Task: estimate the r2SCAN result for an O atom (bonded to 1 Ga and 3 Zn; 3.46 Å from the defect) at interstitial H (charge -1; as H on metal; nearest metals Zn at 1.6 Å, Zn at 1.9 Å, Zn at 2.8 Å, Zn at 3.0 Å and In at 3.1 Å) in amorphous In-Ga-Zn oxide (In:Ga:Zn = 2:1:3) (remark: such values missed their lab check; a learned potential made the glass; the structure isn't a minimum in HSE06; usually not the lowest form at this charge).
Answer: quadrupole coupling C_Q of ¹⁷O -2.55 MHz and field-gradient asymmetry η 0.42

Q: What does LAK on r²SCAN geometries give for an O atom (bonded to 1 Ga and 2 Zn; 1.74 Å from the defect) at interstitial H (charge -1; as a hydroxyl; nearest metals Ga at 2.3 Å, Ga at 2.4 Å, Zn at 2.6 Å, Zn at 2.6 Å and Zn at 2.6 Å) in amorphous oxide with a metal composition of In:Ga:Zn = 2:1:1 (remark: such values missed their lab check; a learned potential made the glass; it may ionize in a larger cell; metals trap two of the electrons, and in HSE06 such forms are almost never as stable as charge +1)?
A: The quadrupole coupling C_Q of ¹⁷O is -4.26 MHz.

Task: estimate the LAK on r²SCAN geometries result for an O atom (bonded to 1 In, 1 Ga and 1 Zn; 2.79 Å from the defect) at interstitial H (charge -1; as a hydroxyl; nearest metals Ga at 2.5 Å, Ga at 2.5 Å, Zn at 2.6 Å, Zn at 3.0 Å and In at 3.3 Å) in non-crystalline InGaZnO₄ (remark: such values missed their lab check; a learned potential made the glass; it may ionize in a larger cell; metals trap two of the electrons, and in HSE06 such forms are almost never as stable as charge +1; includes a lasting rearrangement of the glass).
Answer: quadrupole coupling C_Q of ¹⁷O 4.28 MHz

Q: What does LAK on r²SCAN geometries give for an O atom (bonded to 3 In and 1 Ga; 3.92 Å from the defect) at an O vacancy (charge 0; the missing O was bonded to 1 In and 3 Ga; nearest metals Ga at 1.4 Å, Ga at 1.5 Å, Ga at 2.4 Å, In at 2.4 Å and Ga at 3.2 Å) in amorphous In-Ga-Zn oxide (In:Ga:Zn = 1:3:2) (remark: such values missed their lab check; a learned potential made the glass)?
A: The quadrupole coupling C_Q of ¹⁷O is 2.64 MHz.